At the RPA@PBEsol level, tetragonal CoNiAl2 in #123 (remark: doubtful: it includes the strain energy of another functional's geometry) shows a formation energy per atom of -0.53 eV per atom.

At the r2SCAN meta-GGA level, orthorhombic Sc2CoNiZn2 in #53 shows a formation energy per atom of -0.34 eV per atom.

According to PET-OMat-S (machine-learned potential), trigonal In2Ga3Al3P8 in #156 has a formation energy per atom of -0.42 eV per atom.

At the DFT (PBEsol) level, cubic Ba2MgSeO6 in #225 shows a formation energy per atom of -2.12 eV per atom.

According to PET-OMAD-S (machine-learned potential), CSi4 in Imm2 has a formation energy per atom of 0.14 eV per atom.

At the WC level, Al3SiCP2N in Cm (remark: doubtful: it includes the strain energy of another functional's geometry) shows a formation energy per atom of -0.40 eV per atom.

At the MS-PBEl level, triclinic Ag2BiGaSe4 in #1 (P1-ordered) (remark: doubtful: it includes the strain energy of another functional's geometry) shows a formation energy per atom of -0.18 eV per atom.

At the HSE06 hybrid DFT level, rhombohedral Mn2Ni3AlS8 in #166 shows a formation energy per atom of -0.76 eV per atom.